We ran DFT (r2SCAN) on a-In-Ga-O (In:Ga = 2:1) containing an H_i defect (charge state +1, H forms a hydroxyl on an O with three In neighbours (2.11, 2.25, 2.31 Å), nearest other O 1.87 Å from H) (remark: a learned potential made the glass; this method's wavenumbers just missed their lab check) and found that its harmonic O-H stretch wavenumber is 3268 cm-1, its O-H bond length is 0.989 Å and its Bader charge of H is 0.60 e.
We ran DFT (r2SCAN) on a-In-Zn-O (In:Zn = 2:1) containing an H_i defect (-1 charge state, Zn–OH–In hydroxyl, d(Zn–O) = 2.02 Å, d(In–O) = 2.17 Å, d(H···O) = 2.4 Å to the next O) (remark: a learned potential made the glass; this method's wavenumbers just missed their lab check) and found that its harmonic O-H stretch wavenumber is 3762 cm-1, its O-H bond length is 0.965 Å and its Bader charge of H is 0.55 e.
We ran DFT (r2SCAN) on H_i in low-density a-InGaZnO4 (ρ = 5.24 g/cm³) (-1 charge, hydroxyl H on an O linked to Zn at 1.96, 2.01 Å, next O at 2.33 Å from H) (remark: a learned potential made the glass; this method's wavenumbers just missed their lab check) and found that its harmonic O-H stretch wavenumber is 3738 cm-1, its O-H bond length is 0.967 Å and its Bader charge of H is 0.57 e.
We ran DFT (r2SCAN) on a-Ga-Zn-O (Ga:Zn = 1:2) containing an H_i defect (charge state -1, H forms a hydroxyl on an O with three Zn neighbours (2.02, 2.04, 2.38 Å), nearest other O 2.46 Å from H) (remark: a learned potential made the glass; this method's wavenumbers just missed their lab check) and found that its harmonic O-H stretch wavenumber is 3733 cm-1, its O-H bond length is 0.967 Å and its Bader charge of H is 0.57 e.
When interstitial H in amorphous In-Ga-Zn oxide (In:Ga:Zn = 2:1:2) (charge +1, as a hydroxyl whose O is bonded to Zn at 1.96 Å, Zn at 1.96 Å, Zn at 2.19 Å, with the next O 1.99 Å from H) is calculated with DFT (r2SCAN) (remark: a learned potential made the glass; this method's wavenumbers just missed their lab check), the harmonic O-H stretch wavenumber is 3489 cm-1, the O-H bond length is 0.978 Å and the Bader charge of H is 0.60 e.
When interstitial H in amorphous In-Ga-Sn-Zn oxide (In:Ga:Sn:Zn = 2:1:1:2) (charge: +1, species: hydroxyl, metal neighbors of O: Sn 2.14 Å, In 2.26 Å, Zn 2.48 Å, H to next O: 2.21 Å) is calculated with DFT (r2SCAN) (remark: a learned potential made the glass; this method's wavenumbers just missed their lab check), the harmonic O-H stretch wavenumber is 3621 cm-1, the O-H bond length is 0.974 Å and the Bader charge of H is 0.59 e.
When H_i in a-In-Ga-Zn-O (In:Ga:Zn = 5:1:6) (charge state -1, H forms a hydroxyl on an O with one Zn (2.14 Å) and two In neighbours (2.20, 2.40 Å), nearest other O 1.61 Å from H) is calculated with DFT (r2SCAN) (remark: a learned potential made the glass; this method's wavenumbers just missed their lab check), the harmonic O-H stretch wavenumber is 2966 cm-1, the O-H bond length is 1.002 Å and the Bader charge of H is 0.59 e.
We ran DFT (r2SCAN) on H_i in a-In-Ga-Zn-O (In:Ga:Zn = 1:4:1) (-1 charge state, Ga–OH–In hydroxyl, d(Ga–O) = 2.06 Å, d(In–O) = 2.12 Å, d(H···O) = 1.7 Å to the next O) (remark: a learned potential made the glass; this method's wavenumbers just missed their lab check) and found that its harmonic O-H stretch wavenumber is 3111 cm-1, its O-H bond length is 0.993 Å and its Bader charge of H is 0.60 e.